Calculations on monoclinic Zn₃Mg₂Se₃S₂ (space group Cm) with GGA-PBEsol yield a low-frequency dielectric constant of 8.7.